Computed values

At the GGA-PBEsol level, hexagonal diamond Si (P63/mmc) (+1% uniaxial strain along [0001], other dimensions held) shows an energy relative to the unstrained cell of 1.254 meV/atom and a uniaxial stress, positive in tension of 2.069 GPa. According to LDA, BaS3 (barium trisulfide) (No. 41) ([010] axis strained by +2.4%, remaining dimensions unchanged) has an energy relative to the unstrained cell of 2.332 meV/atom and a uniaxial stress, positive in tension of 1.510 GPa. According to TPSS, GaNiTa (No. 216) (biaxially strained by +1% in the (001) plane) has an energy relative to the unstrained cell of 2.815 meV/atom and a mean in-plane stress, positive in tension of 3.093 GPa. According to r²SCAN, Cu2SiS3 (Cmc21) (+2% uniaxial strain along [100], other dimensions held) has an energy relative to the unstrained cell of 3.012 meV/atom and a uniaxial stress, positive in tension of 2.735 GPa. According to r²SCAN, LaYCu2S4 (P-3m1) (+0.75% biaxial strain in the (11-20) plane) has an energy relative to the unstrained cell of 1.099 meV/atom and a mean in-plane stress, positive in tension of 0.852 GPa. According to mBEEF, OPoSr2 (No. 129) (shear strain of +1.5% between the [001] and [110] directions) has an energy relative to the unstrained cell of 0.281 meV/atom and a shear stress of 0.214 GPa. At the r²SCAN level, ordered Ga0.75Al0.25P0.25Sb0.75 (No. 8) (biaxially strained by -1% in the (010) plane) shows an energy relative to the unstrained cell of 2.226 meV/atom and a mean in-plane stress, positive in tension of -1.351 GPa. According to PET-OMat-S (machine-learned potential), beta-gallium(III) nitride ([111] axis strained uniaxially by +1.5%) has an energy relative to the unstrained cell of 2.603 meV/atom and a uniaxial stress, positive in tension of 4.878 GPa. At the optB88-vdW level, argutite (germania) (biaxially strained by -0.75% in the (110) plane) shows an energy relative to the unstrained cell of 1.975 meV/atom and a mean in-plane stress, positive in tension of -4.353 GPa. According to r2SCAN+D3(BJ), As2OSSe (No. 1) (biaxially strained by -1.6% in the (010) plane) has an energy relative to the unstrained cell of 1.336 meV/atom and a mean in-plane stress, positive in tension of -0.654 GPa. According to r2SCAN+rVV10, Al2AsSb (P3m1) (+1% biaxial strain in the (0001) plane) has an energy relative to the unstrained cell of 2.299 meV/atom and a mean in-plane stress, positive in tension of 1.418 GPa. At the PET-OMAD-S (machine-learned potential) level, BaPt2Zn2 (No. 139) (shear strain of +3.38% between the [100] and [001] directions) shows an energy relative to the unstrained cell of 2.682 meV/atom and a shear stress of 1.243 GPa. At the r²SCAN level, Sc2InAlN4 (P4mm) (+2.25% biaxial strain in the (001) plane, other dimensions held) shows an energy relative to the unstrained cell of 14.93 meV/atom and a mean in-plane stress, positive in tension of 9.356 GPa. At the GGA-PBEsol level, MoO6Zn3 (No. 146) (+2% equibiaxial strain in (0001), other strain components zero) shows an energy relative to the unstrained cell of 6.150 meV/atom and a mean in-plane stress, positive in tension of 3.528 GPa. According to r2SCAN+SOC, CsAuF6 (cesium hexafluoroaurate) (No. 166) (biaxially strained by -1% in the (0001) plane) has an energy relative to the unstrained cell of 0.517 meV/atom and a mean in-plane stress, positive in tension of -0.460 GPa. At the r2SCAN+SOC level, AgGaHg2S4 (No. 121) (+2% equibiaxial strain in (001), other strain components zero) shows an energy relative to the unstrained cell of 7.635 meV/atom and a mean in-plane stress, positive in tension of 2.479 GPa. According to GGA-PBEsol, BrH4ILi2O2 (No. 25) ([001] axis strained uniaxially by -0.5%) has an energy relative to the unstrained cell of 0.060 meV/atom and a uniaxial stress, positive in tension of -0.174 GPa. At the rigid-ion Morse (force field) level, ordered Mg0.6Zn0.4O (No. 139) (shear strain of +1.8% between the [001] and [100] directions) shows an energy relative to the unstrained cell of 1.055 meV/atom and a shear stress of 2.012 GPa. According to BLYP+D3(BJ), ZnSiN2 (zinc silicon nitride) (No. 160) (biaxially strained by -0.5% in the (10-10) plane) has an energy relative to the unstrained cell of 0.588 meV/atom and a mean in-plane stress, positive in tension of -1.806 GPa. According to r²SCAN, Mn3Pt2 (No. 123) ([100] axis strained uniaxially by +1%) (remark: not the ground state; doubtful) has an energy relative to the unstrained cell of 0.679 meV/atom and a uniaxial stress, positive in tension of 1.346 GPa. According to MACE-MPA-0 (machine-learned potential), MgNa2Se4Zr (No. 10) (biaxially strained by -0.5% in the (010) plane) has an energy relative to the unstrained cell of 0.315 meV/atom and a mean in-plane stress, positive in tension of -0.431 GPa. According to PET-OMAD-S (machine-learned potential), C5Si2Ta2Ti (No. 156) (biaxially strained by -4.5% in the (11-20) plane) has an energy relative to the unstrained cell of 58.45 meV/atom and a mean in-plane stress, positive in tension of -16.39 GPa. At the PET-OMat-S (machine-learned potential) level, ordered Cd0.25Hg0.5Zn0.25Te (No. 115) (biaxially strained by -2% in the (110) plane) shows an energy relative to the unstrained cell of 3.832 meV/atom and a mean in-plane stress, positive in tension of -0.874 GPa. According to r²SCAN, ordered In0.4Ga0.6As0.4Sb0.6 (No. 160) (biaxially strained by -0.5% in the (10-10) plane) has an energy relative to the unstrained cell of 0.386 meV/atom and a mean in-plane stress, positive in tension of -0.488 GPa. According to PET-OMat-S (machine-learned potential), Ta2Se3 (P21/m) (-3% biaxial strain in the (010) plane, other dimensions held) has an energy relative to the unstrained cell of 23.23 meV/atom and a mean in-plane stress, positive in tension of -6.702 GPa. At the GGA-PBEsol level, ordered Cd0.8Mg0.2S0.8Se0.2 (No. 160) (biaxially strained by +2.4% in the (11-20) plane) shows an energy relative to the unstrained cell of 7.858 meV/atom and a mean in-plane stress, positive in tension of 2.114 GPa. At the r²SCAN level, AuBrClINa4 (No. 10) ([001] axis strained uniaxially by +1.6%) shows an energy relative to the unstrained cell of 0.604 meV/atom and a uniaxial stress, positive in tension of 0.449 GPa. At the vdW-DF2 level, C2SiZr (No. 186) (-2.25% equibiaxial strain in (0001), other strain components zero) shows an energy relative to the unstrained cell of 14.77 meV/atom and a mean in-plane stress, positive in tension of -7.774 GPa. At the r2SCAN+SOC level, AgSn2 (No. 225) (+1.6% equibiaxial strain in (111), other strain components zero) shows an energy relative to the unstrained cell of 4.786 meV/atom and a mean in-plane stress, positive in tension of 1.833 GPa. According to r²SCAN, Cd3S2Se4Zn3 (No. 156) ([1-100] axis strained uniaxially by +0.8%) has an energy relative to the unstrained cell of 0.283 meV/atom and a uniaxial stress, positive in tension of 0.461 GPa. According to PET-MAD-S 1.6 (machine-learned potential), Nb (Im-3m) (+0.75% uniaxial strain along [001]) has an energy relative to the unstrained cell of 0.159 meV/atom and a uniaxial stress, positive in tension of 0.464 GPa. According to MACE-MPA-0 (machine-learned potential), GaIn2Na3O6 (No. 162) ([0001] axis strained uniaxially by +1%) has an energy relative to the unstrained cell of 0.741 meV/atom and a uniaxial stress, positive in tension of 1.891 GPa.